When C$_{4}$H$_{9}$NO$_{3}$ (#19) is calculated with r²SCAN+rVV10, the number of 2p electrons per nitrogen atom in filled states is 3.9 and the nitrogen 2p band centre (filled states only, valence band top at zero) is -6.83 eV.

When KHgNbBr$_{6}$ (#163) is calculated with r²SCAN+rVV10, the number of 3p electrons per potassium atom in filled states is 6.0, the potassium 3p band centre (filled states only, valence band top at zero) is -13.73 eV, the number of 5d electrons per mercury atom in filled states is 10, the mercury 5d band centre (filled states only, valence band top at zero) is -5.09 eV, the number of 4d electrons per niobium atom in filled states is 3.6 and the number of 4p electrons per bromine atom in filled states is 5.3.

We ran r²SCAN+rVV10 on C$_{19}$H$_{11}$NO$_{3}$ (#2) and found that its number of 2p electrons per nitrogen atom in filled states is 3.1 and its nitrogen 2p band centre (filled states only, valence band top at zero) is -5.47 eV.

We ran r²SCAN on Y$_{2}$Ni$_{2}$Rh$_{5}$Zn (#127) and found that its number of 3d electrons per zinc atom in filled states is 10 and its centroid of the occupied Zn 3d PDOS (E$_{F}$ = 0) is -6.98 eV.

We ran r²SCAN+rVV10 on astatine iodide (#63) and found that its number of 6p electrons per astatine atom in filled states is 4.9, its astatine 6p band centre (filled states only, valence band top at zero) is -1.75 eV, its number of 5p electrons per iodine atom in filled states is 5.1 and its iodine 5p band centre (filled states only, valence band top at zero) is -2.24 eV.

When ScCo$_{4}$Sn$_{6}$ (#121) is calculated with r²SCAN, the number of 3d electrons per scandium atom in filled states is 1.8, the centroid of the occupied Sc 3d PDOS (E$_{F}$ = 0) is -2.20 eV, the number of 3d electrons per cobalt atom in filled states is 8.1, the centroid of the occupied Co 3d PDOS (E$_{F}$ = 0) is -1.83 eV, the number of 5s electrons per tin atom in filled states is 1.4 and the centroid of the occupied Sn 5s PDOS (E$_{F}$ = 0) is -7.93 eV.

We ran r²SCAN+rVV10 on Cs$_{8}$Au$_{3}$Cl$_{4}$ (#12) and found that its number of 5p electrons per cesium atom in filled states is 6.0, its centroid of the occupied Cs 5p PDOS (E$_{F}$ = 0) is -10.58 eV, its number of 5d electrons per gold atom in filled states is 10, its centroid of the occupied Au 5d PDOS (E$_{F}$ = 0) is -4.38 eV, its number of 3p electrons per chlorine atom in filled states is 5.8 and its centroid of the occupied Cl 3p PDOS (E$_{F}$ = 0) is -4.95 eV.

We ran r²SCAN on Ba$_{3}$AgZn$_{3}$ (#12) and found that its number of 5p electrons per barium atom in filled states is 6.0, its centroid of the occupied Ba 5p PDOS (E$_{F}$ = 0) is -14.26 eV, its number of 4d electrons per silver atom in filled states is 9.9, its centroid of the occupied Ag 4d PDOS (E$_{F}$ = 0) is -5.04 eV, its number of 3d electrons per zinc atom in filled states is 10 and its centroid of the occupied Zn 3d PDOS (E$_{F}$ = 0) is -7.39 eV.

We ran r²SCAN+rVV10 on C8H9N3O2 (P-1) and found that its number of 2p electrons per carbon atom in filled states is 2.6, its carbon 2p band centre (filled states only, valence band top at zero) is -5.97 eV, its number of 1s electrons per hydrogen atom in filled states is 0.7, its hydrogen 1s band centre (filled states only, valence band top at zero) is -6.33 eV, its number of 2p electrons per oxygen atom in filled states is 4.1 and its oxygen 2p band centre (filled states only, valence band top at zero) is -5.40 eV.

When SrPdGa11 (C2/m) is calculated with r²SCAN, the number of 4d electrons per palladium atom in filled states is 9.2, the centroid of the occupied Pd 4d PDOS (E$_{F}$ = 0) is -3.95 eV, the number of 4s electrons per gallium atom in filled states is 1.2, the centroid of the occupied Ga 4s PDOS (E$_{F}$ = 0) is -5.73 eV, the number of 4p electrons per gallium atom in filled states is 2.0 and the centroid of the occupied Ga 4p PDOS (E$_{F}$ = 0) is -4.06 eV.

When SrCaGa2N2 (P4mm) is calculated with r²SCAN, the number of 4s electrons per gallium atom in filled states is 1.1, the centroid of the occupied Ga 4s PDOS (E$_{F}$ = 0) is -5.90 eV, the number of 4p electrons per gallium atom in filled states is 1.7, the centroid of the occupied Ga 4p PDOS (E$_{F}$ = 0) is -3.17 eV, the number of 2p electrons per nitrogen atom in filled states is 4.5 and the centroid of the occupied N 2p PDOS (E$_{F}$ = 0) is -2.24 eV.

When La2Ru3Si (R-3m) is calculated with r²SCAN, the number of 5d electrons per lanthanum atom in filled states is 2.3, the centroid of the occupied La 5d PDOS (E$_{F}$ = 0) is -2.45 eV, the number of 4f electrons per lanthanum atom in filled states is 0.3, the centroid of the occupied La 4f PDOS (E$_{F}$ = 0) is -1.48 eV, the number of 4d electrons per ruthenium atom in filled states is 7.4 and the centroid of the occupied Ru 4d PDOS (E$_{F}$ = 0) is -1.88 eV.